Computed values

With HSE, we obtain for monoclinic ordered PbZnS0.5Te1.5 (#6) a theoretical band-gap energy of 1.13 eV.